Computed values

zinc-blende SZn, Al_Zn-H_i, charge 0, C3v symmetry, local vibrational mode: the highest of 5, mainly a stretch of Al-H; r2SCAN meta-GGA; harmonic wavenumber: 1663 cm-1; harmonic wavenumber (64-site cell, one k-point): 1670 cm-1; harmonic wavenumber (D in place of the defect's H): 1191 cm-1
α-cristobalite SiO2(101) surface with 4.9 single silanol groups per nm², band of the O-H stretch of hydrogen-bonded OH bonded to Si (the lower in wavenumber of 2 such; one mode per cell) at the reacting site after the step O-Ru(EtCp)* + N2H4 → O-Ru(NHNH2)* + EtCpH (earlier: Ru(EtCp)(dmpd) binds at O-H and loses dmpd as Hdmpd; dmpd = 2,4-dimethylpentadienyl), 1.6 nm² cell; DFT (PBEsol) (remark: such values missed their lab check in r2SCAN+rVV10; the product may have lower forms); harmonic wavenumber: 2073 cm-1
HfO4Si [I41/amd], La_Hf-P_Si, charge 0, C2v symmetry, local vibrational mode: the only one; RPBE at r2SCAN's lattice (remark: its lab check passed, but had no case like this; may lie within the host's longitudinal optical band); harmonic wavenumber: 1128 cm-1
β-phase Si3N4 (0001) surface with areal densities of 6.0 NH2/nm² and 6.0 NH/nm², loss peak (mostly the scissor of NH2 bonded to Si) in the infrared difference spectrum (after less before, reacting groups only, field normal to the surface, 20 cm-1 line width) of the step N-H* + SiCl4 → N-SiCl3* + HCl, 1.5 nm² cell; r2SCAN+rVV10 (remark: such values missed their lab check in r2SCAN+rVV10; the product may have lower forms); harmonic wavenumber: 1528 cm-1
TiN(111) terminated by a full O layer in the next N positions, with H bound to one O in three, band of the Mo-Cl stretch of Cl bonded to Mo (mixed with the motion of the slab's own bonds; one mode per cell) at the reacting site after the step O-H* + MoO2Cl2 → O-MoO2Cl* + HCl, 0.9 nm² cell; r2SCAN+rVV10 (remark: such values missed their lab check in r2SCAN+rVV10; an idealized termination; the product may have lower forms); harmonic wavenumber: 437 cm-1; harmonic wavenumber with D in place of H: 436 cm-1
a-InGaZnO4 (6.9 OH/nm²), band of the umbrella of SiH3 bonded to O (mixed with the antisymmetric deformation of SiH3 bonded to O; one mode per cell) at the reacting site before the step O-SiH3* + H2O → O-SiH2(OH)* + H2 (earlier: SiH3(NiPr2) binds at O-H and loses NiPr2 as HNiPr2), 1.2 nm² cell; rev-vdW-DF2 (remark: such values missed their lab check in r2SCAN+rVV10; one small patch, and a learned potential made the glass); harmonic wavenumber: 946 cm-1
zinc-blende ZnSe [F-43m], N on Se's site next to a vacancy of Se, charge +1, Cs symmetry, local vibrational mode: the 3rd highest of 4, mainly a stretch of Zn-N; PBEsol at r2SCAN's lattice (remark: the structure may be metastable in r2SCAN); harmonic wavenumber (64-site cell, one k-point): 487 cm-1
sinoite (N2OSi2), point defect B_Si, charge +1, C1 symmetry, local vibrational mode: the 3rd highest of 3, in a phonon gap; PBEsol at r2SCAN's lattice (remark: its lab check passed, but had no case like this); harmonic wavenumber: 828 cm-1
hydroxylated h-La2O3(0001) (10.0 OH nm⁻²), band of the O-H stretch of hydrogen-bonded OH bonded to two La (one mode per cell) at the reacting site before the step O-H* + MoO2Cl2 → O-MoO2Cl* + HCl, 1.2 nm² cell; rev-vdW-DF2 (remark: such values missed their lab check in r2SCAN+rVV10; one of several forms of this termination); harmonic wavenumber: 3532 cm-1
bare Mo(110) surface, band of the rock of CH3 bonded to Al (the lower in wavenumber of 2 such; one mode per cell) at the reacting site after the step AlMe3 → AlMe2* + Me*, 1.1 nm² cell; r2SCAN+rVV10 (remark: such values missed their lab check in r2SCAN+rVV10; the product may have lower forms); harmonic wavenumber: 603 cm-1; harmonic wavenumber with D in place of H: 459 cm-1
hydroxylated α-Al2O3(0001), with 15.3 bridging OH per nm², gain peak (mostly the wag of CH2 bonded to C and Si) in the infrared difference spectrum (after less before, reacting groups only, field normal to the surface, 20 cm-1 line width) of the step O-H* + Si(nPr)Cl3 → O-Si(nPr)Cl2* + HCl, 1.4 nm² cell; r2SCAN+rVV10 (remark: such values missed their lab check in r2SCAN+rVV10; the product may have lower forms); harmonic wavenumber: 1211 cm-1
Ge(111) with a full monolayer of H in on-top sites, band of the antisymmetric Hf-N stretch of N bonded to two C and Hf (mixed with the rock of CH3 bonded to N; symmetric N-C stretch of CH3 bonded to N; 2 modes per cell) at the reacting site after the step Ge-H* + Hf(NMe2)4 → Ge-Hf(NMe2)3* + HNMe2, 1.2 nm² cell; r2SCAN+rVV10 (remark: the product may have lower forms); harmonic wavenumber (intensity-weighted mean): 543 cm-1; harmonic wavenumber with D in place of H: 482 cm-1